{"formula": "Mo3Rh4Ir", "sg": "Cmm2, no. 35", "xc": "PBEsol", "remark": "without LO-TO splitting", "ω_max(Γ) [1/cm]": 226}
{"formula": "Ca2HfO4", "sg": "I4/mmm, no. 139", "xc": "PBEsol", "remark": "without LO-TO splitting", "ω_max(Γ) [1/cm]": 671}
{"formula": "XeF4 (xenon tetrafluoride)", "sg": "I4/m, no. 87", "case": "external pressure of 8 GPa", "xc": "rVV10", "remark": "without LO-TO splitting", "ω_max(Γ) [1/cm]": 506}
{"formula": "Zr5Zn2Al", "sg": "I4/mmm, no. 139", "xc": "PET-MAD-S 1.6 (machine-learned potential)", "remark": "without LO-TO splitting", "ω_max(Γ) [1/cm]": 238}
{"formula": "Ba2FeZnN", "sg": "P4/mmm, no. 123", "xc": "HSE06", "remark": "not the ground state; doubtful; without LO-TO splitting", "ω_max(Γ) [1/cm]": 661}
{"formula": "MnFe5Cd4", "sg": "P4/mmm, no. 123", "xc": "PBEsol", "remark": "doubtful; without LO-TO splitting", "ω_max(Γ) [1/cm]": 231}
{"formula": "ZnHgSSe", "sg": "P3m1", "case": "-1.5% biaxial strain in the (10-10) plane", "xc": "Stillinger-Weber (force field)", "remark": "without LO-TO splitting", "ω_max(Γ) [1/cm]": 415}
{"formula": "GaB2NP2", "sg": "P3m1, no. 156", "xc": "SevenNet-0 (machine-learned potential)", "remark": "without LO-TO splitting", "ω_max(Γ) [1/cm]": 693}
{"formula": "C10H12N2O8S2", "sg": "P-1, no. 2", "case": "external pressure of 0.5 GPa", "xc": "r²SCAN+D3(BJ)", "remark": "without LO-TO splitting", "ω_max(Γ) [1/cm]": 3266}
{"formula": "ScMnGa", "sg": "P4/nmm", "xc": "PBEsol", "remark": "without LO-TO splitting", "ω_max(Γ) [1/cm]": 262}
{"formula": "CsMg3CdP3", "sg": "Pmm2, no. 25", "xc": "PBEsol", "remark": "without LO-TO splitting", "ω_max(Γ) [1/cm]": 354}
{"formula": "KAg3HfTe4", "sg": "P-43m", "xc": "PBEsol", "remark": "without LO-TO splitting", "ω_max(Γ) [1/cm]": 214}
{"formula": "Nb3W7", "sg": "C2/m, no. 12", "xc": "PET-MAD-S 1.6 (machine-learned potential)", "remark": "without LO-TO splitting", "ω_max(Γ) [1/cm]": 230}
{"formula": "LiZnAs (lithium zinc arsenide)", "sg": "P6_3mc, no. 186", "xc": "PET-OMat-S (machine-learned potential)", "remark": "without LO-TO splitting", "ω_max(Γ) [1/cm]": 291}
{"formula": "PbFCl-type CaFCl", "case": "(001) biaxial strain, ε = +2.4%", "xc": "PET-OMAD-S (machine-learned potential)", "remark": "without LO-TO splitting", "ω_max(Γ) [1/cm]": 323}
{"formula": "La2AuCu", "sg": "Pmc2_1, no. 26", "xc": "PET-MAD-S 1.6 (machine-learned potential)", "remark": "doubtful: it relaxed to a cell whose proportions differ from the given one's by over 8%; without LO-TO splitting", "ω_max(Γ) [1/cm]": 127}
{"formula": "L12 TiPd3", "case": "(111) biaxial strain, ε = +1.2%", "xc": "PBEsol", "remark": "without LO-TO splitting", "ω_max(Γ) [1/cm]": 216}
{"formula": "CaYB2S6", "sg": "R-3", "xc": "SevenNet-0 (machine-learned potential)", "remark": "without LO-TO splitting", "ω_max(Γ) [1/cm]": 738}
{"formula": "Cr3BP", "sg": "Cmcm", "xc": "SevenNet-0 (machine-learned potential)", "remark": "doubtful: it relaxed to a cell whose proportions differ from the given one's by over 8%; without LO-TO splitting", "ω_max(Γ) [1/cm]": 640}
{"formula": "Sr2ZrPdO6", "sg": "Fm-3m", "xc": "PBEsol", "remark": "without LO-TO splitting", "ω_max(Γ) [1/cm]": 813}
{"formula": "Au4Cu3Hg", "sg": "I4/mmm, no. 139", "xc": "MACE-MPA-0 (machine-learned potential)", "remark": "without LO-TO splitting", "ω_max(Γ) [1/cm]": 179}
{"formula": "Sc2MnNi", "sg": "P4/mmm, no. 123", "xc": "PET-OMat-S (machine-learned potential)", "remark": "without LO-TO splitting", "ω_max(Γ) [1/cm]": 229}
{"formula": "In2SnI4", "sg": "C2/m, no. 12", "xc": "PET-OMat-S (machine-learned potential)", "remark": "without LO-TO splitting", "ω_max(Γ) [1/cm]": 105}
{"formula": "ZrS2", "case": "sheet", "xc": "LDA", "remark": "without LO-TO splitting", "ω_max(Γ) [1/cm]": 349}